DFT results

Q: What does LAK on r2SCAN geometries give for an O atom (bonded to 3 Ga; 3.17 Å from the defect) at an O vacancy holding one H (charge -1; as H on metal; the missing O was bonded to 3 Ga; nearest metals Ga at 1.6 Å, In at 1.8 Å, Ga at 2.1 Å, Ga at 3.1 Å and Ga at 3.4 Å) in a-In-Ga-O (cation ratio In:Ga = 1:5) (remark: such values missed their lab check; a learned potential made the glass; metals trap two of the electrons, and in HSE06 such forms are almost never as stable as charge +1)?
A: The ¹⁷O quadrupolar coupling constant C_Q is 5.79 MHz.

Q: What does optB88-vdW//rev-vdW-DF2 give for AlH(CH3)2Br adsorbed on the (110) facet of Al3Ti with Al as the terminating layer (remark: the same calculation in rev-vdW-DF2 missed its lab check; some starts fell apart, so it may be short-lived)?
A: The E_f (vs. Al(s), HBr(g), CH4(g), H2(g)) is -1.47 eV.

Task: estimate the detailed balance with unit sticking on rev-vdW-DF2 result for Al(hfac)(CH3)2 adsorbed on Rh(111) (hfac: hexafluoroacetylacetonate) (remark: this method missed its lab check on binding energies; a bond is so stretched that an adsorbate may be little more than its pieces; some starts fell apart, so it may be short-lived).
Answer: log₁₀ of the desorption rate coefficient in s⁻¹ at 200 °C -7.2, log₁₀ of the desorption rate coefficient in s⁻¹ at 300 °C -2.4 and log₁₀ of the desorption rate coefficient in s⁻¹ at 400 °C 1.0

Task: estimate the r2SCAN-D4//ωB97X-D3(BJ) result for the gas-phase dissociative ionization e⁻ + ZrCpCl2 → ZrCpCl⁺ + Cl + 2 e⁻ (remark: not checked against measurements).
Answer: thermochemical threshold E_th(0 K) 11.53 eV

Task: estimate the r2SCAN+rVV10 result for RuO4 adsorbed on a full inhibitor layer of butylamine (bound by BuNH2 → C4H11N*; 1.7 per nm²) on amorphous Si3N4 surface with 4.3 NH2 nm⁻² and 4.3 NH nm⁻² (A = 1.16 nm² per cell) (remark: one patch of a glass that a learned potential made; the adsorbed precursor is ionized, so this holds only at about one per cell; the slab has a lower form).
Answer: minimum O(molecule)–H(surface) distance 2.15 Å, closest approach of the molecule's O to any inhibitor H atom 1.89 Å, height of the precursor Ru atom above the topmost heavy atom of the undisturbed layer -0.6 Å and net Bader charge of the adsorbed molecule -0.67 e

Task: estimate the LAK on r2SCAN geometries result for an H atom (neighbours Zn at 1.68 Å (which has 2 O), In at 1.90 Å (4 O); nearest O at 2.78 and 2.80 Å) at an O vacancy holding one H (charge 0; as H on metal; the missing O was bonded to 1 In and 2 Zn; nearest metals Zn at 1.9 Å, In at 2.4 Å, Zn at 2.9 Å, Ga at 3.1 Å and Ga at 3.4 Å) in low-density amorphous InGaZnO4 (5.24 g/cm³) (remark: a learned potential made the glass; the structure isn't a minimum in HSE06; this form is never the stable one in HSE06).
Answer: s-orbital spin population in the atom's PAW sphere 0.011 electrons

Q: What does r2SCAN on r2SCAN+rVV10 geometries give for reacted GaMe3 (split into CH3Ga (on Ni and Si) and 2 × CH3 (on Si)) on bare (010) surface of NiSi (space group Pnma, b < a and b < c) (surface coverage 0.89 nm⁻²) (remark: the thin slab distorts; the surface is metastable, as it has a lower form; other products may be lower)?
A: The Φ (with adsorbate) is 4.32 eV.

Task: estimate the PBEsol result for an oxygen-site vacancy neighboring substitutional nitrogen on the oxygen site in alpha-Al2O3 [R-3c, rhombohedral] (ground-state configuration along the migration path) (remark: a rival form or path lies close; not checked against measurements).
Answer: lowest principal value of the force dipole tensor at defect charge q = -1, Fermi level at the top of the valence band (positive when it dilates the crystal) -2.2 eV, intermediate principal value of the elastic dipole tensor (positive = expansive) for charge state -1, Fermi level at the VBM 3.0 eV and elastic dipole tensor, max. principal value (q = -1, E_F at VBM, > 0 for expansion) 8.0 eV

Q: What does ωB97M-V//ωB97X-D3(BJ) give for dissociative attachment (e + BH → B + H⁻, gas phase) (remark: not checked against measurements)?
A: The thermochemical threshold E_th(0 K) is 2.78 eV.

Task: estimate the scalar-relativistic r2SCAN result for an isolated neutral Ca–In atom pair (in the lowest electronic state located).
Answer: ε_HOMO(R = 0.25 Å) -1.81 eV, ε_HOMO(R = 0.3 Å) -3.13 eV, ε_HOMO(R = 0.35 Å) -2.97 eV, ε_HOMO(R = 0.4 Å) -2.71 eV, ε_HOMO(R = 0.45 Å) -2.38 eV and ε_HOMO(R = 0.5 Å) -3.29 eV

Q: What does scalar-relativistic r2SCAN give for an isolated neutral Mn–Xe atom pair (lowest state identified, spin-unrestricted SCF)?
A: The ⟨S²⟩ value at R = 0.3 Å is 0.76, the ⟨S²⟩ value at R = 0.35 Å is 0.76, the ⟨S²⟩ value at R = 0.4 Å is 0.76, the ⟨S²⟩ value at R = 0.45 Å is 0.76, the ⟨S²⟩ value at R = 0.5 Å is 0.76 and the ⟨S²⟩ value at R = 0.6 Å is 0.75.

Task: estimate the HSE06 result for N on O's site in MgO [Fm-3m] (in its lowest form at each charge) (remark: the supercell may bias an open shell's anisotropy; not checked against measurements).
Answer: thermodynamic transition level ε(0/-1) relative to the valence band maximum at a hydrostatic volumetric strain of -1.5% 2.465 eV, thermodynamic transition level ε(0/-1) relative to the valence band maximum at a hydrostatic volumetric strain of +1.5% 2.405 eV, E_v-referenced 0/-1 charge-state transition energy at -2% biaxial strain in the (001) plane, most favourable orientation 2.427 eV, E_v-referenced 0/-1 charge-state transition energy at +2% biaxial strain in the (001) plane, most favourable orientation 2.345 eV, thermodynamic transition level (0/-1) relative to the valence band maximum, uniaxial stress along [110] giving -1% strain, energetically preferred orientation 2.441 eV and thermodynamic transition level (0/-1) relative to the valence band maximum, uniaxial stress along [110] giving +1% strain, energetically preferred orientation 2.403 eV

Q: What does r2SCAN give for a vacancy of Si next to a vacancy of Si in diamond cubic Si [Fd-3m] (in its lowest form at each charge) (remark: the spin is unsure)?
A: The defect relaxation volume for q = 0 is -26.6 Å^3, the lowest (most negative or least positive) strain derivative of the formation energy among defect orientations, (001) biaxial tension, q = 0 is 106 meV/%, the upper bound over defect orientations of the formation energy change per unit tensile biaxial strain in the (001) plane, defect charge 0 is 398 meV/%, the strain derivative of the defect formation energy for uniaxial stress along [110] (tensile strain positive), charge state 0, minimum over defect orientations is 9 meV/% and the strain derivative of the defect formation energy for uniaxial stress along [110] (tensile strain positive), charge state 0, maximum over defect orientations is 364 meV/%.

Task: estimate the r2SCAN result for substitutional titanium on the gallium site in CuAu-type InGaAs2 (atomically ordered alloy, global-minimum geometry for each charge state q) (remark: one charge would lose its carrier to a band; not checked against measurements).
Answer: (0/1+) charge transition level above the VBM 0.31 eV, pressure coefficient of the (+1/0) charge transition level with respect to the valence band edge -2 meV/GPa and pressure coefficient of E_C − ε(+1/0) 98 meV/GPa

Q: What does transition-state theory on optB88-vdW//r2SCAN+rVV10 give for HfCl4 adsorbed on a full inhibitor layer of acetic acid (bound by AcOH + OH* → C2H3O2* + H2O; 4.1 per nm²), less one molecule per cell, on amorphous MoO3 with 4.1 OH/nm² (model of the native oxide on Mo) (A = 1.46 nm² per cell) (remark: not checked against measurements; a better pose may have been missed; a structure isn't fully relaxed; one patch of a glass that a learned potential made; the reference layer relaxed to a lower form; with estimated vibrations)?
A: The Arrhenius activation energy of molecular desorption at 250 °C is 1.06 eV, the log10 of the first-order rate constant for molecular desorption in s⁻¹ at 150 °C is 5.1, the log10 of the first-order rate constant for molecular desorption in s⁻¹ at 250 °C is 7.6 and the log10 of the first-order rate constant for molecular desorption in s⁻¹ at 350 °C is 9.2.

Q: What does r2SCAN give for substitutional osmium on the hafnium site in baddeleyite-type HfO2 (total magnetic moment 1 μB for q = -3 and 0 μB for q = -4, metastable configuration at q = -3) (remark: one charge is never the lowest (negative U); such values missed their lab check)?
A: The relaxation energy in charge state -3, from the equilibrium geometry of charge state -4 is 0.87 eV, the electron–phonon coupling strength (Huang–Rhys factor) in charge state -3, from the geometry of charge state -4 is 22, the effective phonon energy at charge -3, -3/-4 configuration coordinate is 32 meV, the relaxation energy in charge state -4, from the equilibrium geometry of charge state -3 is 0.85 eV, the electron–phonon coupling strength (Huang–Rhys factor) in charge state -4, from the geometry of charge state -3 is 21 and the effective phonon energy at charge -4, -3/-4 configuration coordinate is 33 meV.

Q: What does CCSD(T)//ωB97X-D3(BJ) give for the gas-phase ion-pair formation e⁻ + Me-amd → CH3NCCH3⁻ + NMe⁺ (rearranged) + e⁻ (parent molecule: the neutral radical of the N,N'-dimethylacetamidinato ligand) (remark: not checked against measurements)?
A: The thermochemical threshold E_th(0 K) is 10.38 eV.

Task: estimate the harmonic transition-state theory on r2SCAN+rVV10//rev-vdW-DF2 result for the isomerization of adsorbed cyclo[BBB] to adsorbed open-chain BBB on the (211) surface of iridium (remark: the same calculation in rev-vdW-DF2 missed its lab check on barriers; no saddle, as the path falls straight to the products).
Answer: log₁₀ of the forward rate constant k_f (s⁻¹) at 200 °C 13.0, log₁₀ of the forward rate constant k_f (s⁻¹) at 300 °C 13.1, log₁₀ of the forward rate constant k_f (s⁻¹) at 400 °C 13.1 and common logarithm of the rate constant of the back reaction in s⁻¹ at 300 °C 6.4

Q: What does PBEsol give for the step along [1-11] on the (110) surface of WSi2 (C11b structure, unreconstructed, one layer high, from the vicinal (3 2 -1) surface with terraces 9.8 Å wide, second lowest-energy edge termination in PBEsol at midway chemical potentials, whose least coordinated atom is Si with 5 neighbours, with 1 more Si atom per period than the crystal and its terraces would have) (remark: such dipoles came out smaller than the few measured ones)?
A: The step dipole moment per repeat unit (positive when it reduces the work function) is -0.480 D.

Task: estimate the transition-state theory on ωB97M-V//r2SCAN+rVV10 with a CCSD(T) cluster correction result for the ligand transfer F* + HCl → Cl* + HF, which hands Cl to a top Si atom (originally bonded to 3 O and 1 F) on amorphous SiO2 with 4.1 F/nm² (surface area of 1.45 nm² per cell) (remark: r2SCAN+rVV10 missed its lab check on barriers; one patch of a glass that a learned potential made).
Answer: log10 of the reaction rate per free site (s⁻¹) from the gas at 1 Torr and 150 °C -20.1, log10 of the reaction rate per free site (s⁻¹) from the gas at 1 Torr and 250 °C -15.7, log10 of the reaction rate per free site (s⁻¹) from the gas at 1 Torr and 350 °C -12.7, lg(k/s⁻¹) at 150 °C, reactant already adsorbed -13.6, lg(k/s⁻¹) at 250 °C, reactant already adsorbed -8.8 and lg(k/s⁻¹) at 350 °C, reactant already adsorbed -5.5

Task: estimate the scalar-relativistic r2SCAN result for an isolated neutral Sn–Ta atom pair (lowest state identified, spin-unrestricted SCF).
Answer: ⟨S²⟩ value at R = 1.5 Å 3.79, ⟨S²⟩ value at R = 1.6 Å 3.80, ⟨S²⟩ value at R = 1.8 Å 1.40, ⟨S²⟩ value at R = 2 Å 1.44, ⟨S²⟩ value at R = 2.2 Å 1.39 and ⟨S²⟩ value at R = 2.4 Å 3.83

Q: What does ωB97M-V//PBE0-D3(BJ) give for the gas-phase reaction Li(OMe) → LiH + HCHO (remark: not checked against measurements)?
A: The heat of reaction at 298 K (ΔH, negative if exothermic) is 224.8 kJ/mol, the reaction Gibbs energy, Δ_rG, at T = 298 K and p = 1 bar is 184 kJ/mol, the reaction Gibbs energy, Δ_rG, at T = 500 K and p = 1 bar is 156 kJ/mol and the reaction Gibbs energy, Δ_rG, at T = 700 K and p = 1 bar is 127 kJ/mol.

Task: estimate the rev-vdW-DF2 result for the step MoF6* + Si* → MoF5* + SiF* on Mo(110) with a preadsorbed Si coverage of 10.7 nm⁻² (in-plane cell area 1.12 nm²) (remark: this method missed its lab check on clean surfaces' barriers; the surface itself rearranges; an adsorbed state may be short-lived; only an estimate, as no saddle converged; further bonds break past the saddle).
Answer: ΔE‡ from the separately adsorbed reactants 0.55 eV

Task: estimate the harmonic transition-state theory on r2SCAN+rVV10//rev-vdW-DF2 result for splitting of chemisorbed CH2NH2 into adsorbed CH2NH and a hydrogen adatom on Si-terminated MoSi2(112) with the tetragonal structure (remark: the same calculation in rev-vdW-DF2 missed its lab check on barriers; the surface itself rearranges).
Answer: log₁₀ of the forward rate constant k_f (s⁻¹) at 200 °C 3.3, log₁₀ of the forward rate constant k_f (s⁻¹) at 300 °C 5.0, log₁₀ of the forward rate constant k_f (s⁻¹) at 400 °C 6.1 and base-10 logarithm of the per-site reverse rate constant in s⁻¹ at 300 °C and unit coverages 1.0

Task: estimate the r2SCAN-D4//PBE0-D3(BJ) result for the gas-phase reaction NH2I → NHI + H (remark: not checked against measurements).
Answer: reaction enthalpy for bond cleavage at 298 K 373.9 kJ/mol

Task: estimate the PBEsol ΔSCF on r2SCAN+rVV10 geometries result for a Si atom (in H2ISi; bonded to 2 H and I, and to Ge of the surface) of reacted SiH2I2 (split into H2ISi (on Ge and Si) and I (on Si)) on adsorbate-free (100) surface of Si0.5Ge0.5 with p(2×2)-ordered tilted dimers (surface coverage 0.82 nm⁻²) (remark: not checked against measurements; one random arrangement of the alloy; other products may be lower; less sure, as electrons probably drifted into a level that the hole pulls down).
Answer: E_B(Si 2p3/2) − E_B(Si 2p3/2, Si bonded to 2 H and 2 I in SiH2I2 gas) -2.22 eV

Q: What does rev-vdW-DF2 give for a single titanium solute atom on a substitutional site 3.0 Å below the (10-10) surface of ruthenium?
A: The height of Ti relative to the top atomic plane of the clean surface is -2.99 Å, the off-center displacement of Ti is 0.02 Å, the nearest-neighbor Ti–Ru distance is 2.65 Å, the Bader net atomic charge Q(Ti) is 1.28 e and the maximum atomic displacement d_max in the host is 0.03 Å.

Q: What does RPBE on r2SCAN+rVV10 geometries give for one Fe atom on free-standing monolayer 1H-WS2 with two neighbouring empty S columns (remark: not checked against measurements; assumes that the spin changes freely)?
A: The permeation barrier across the sheet, referenced to the landing site is 2.21 eV.

Q: What does r2SCAN give for an In atom (bonded to 4 O; to 5 O without the defect; 2.66 Å from the defect) at an O vacancy holding one H (charge +1; as H on metal; the missing O was bonded to 1 In, 1 Ga and 1 Zn; nearest metals Ga at 2.0 Å, Zn at 2.3 Å, In at 2.7 Å, Zn at 3.3 Å and Zn at 3.5 Å) in amorphous In-Ga-Zn oxide (In:Ga:Zn = 1:3:6) (remark: such values missed their lab check, which had only other elements; a learned potential made the glass; includes a lasting rearrangement of the glass)?
A: The ¹¹⁵In nuclear quadrupole coupling constant (C_Q) is 598 MHz and the EFG asymmetry parameter η is 0.46.

Task: estimate the DD-RSH-CAM result for vanadium (V, which isn't a vacancy) on Ga's site in β-Ga2O3 [C2/m] (on the 4i site with 6 O neighbours at a mean 2.00 Å) (remark: less sure for a partly filled d or f shell; the host's gap may be too wide; this method missed its lab check).
Answer: (1+/2+) charge transition level above the VBM 1.31 eV, (1+/2+) charge transition level below the CBM 4.43 eV, (0/1+) charge transition level above the VBM 2.79 eV and (0/1+) charge transition level below the CBM 2.95 eV

Q: What does ωB97M-V//PBE0-D3(BJ) give for the gas-phase reaction Ti(NMe2)(OiPr)3 → Ti(OiPr)3 + NMe2 (remark: not checked against measurements)?
A: The reaction enthalpy for bond cleavage at 298 K is 287.4 kJ/mol, the reaction Gibbs energy, Δ_rG, at T = 298 K and p = 1 bar is 221 kJ/mol, the reaction Gibbs energy, Δ_rG, at T = 500 K and p = 1 bar is 175 kJ/mol and the reaction Gibbs energy, Δ_rG, at T = 700 K and p = 1 bar is 131 kJ/mol.

Q: What does rev-vdW-DF2//r2SCAN+rVV10 give for the reaction Sc* + F* + Sn(acac)2(g) → Sc(acac)* + SnF(acac)(g) at a top Sc atom (originally bonded to 5 F) on 5-coordinated surface site of ScF3 (100) (surface area of 1.62 nm² per cell) (remark: not checked against measurements)?
A: The ligand-uptake reaction energy is -0.99 eV.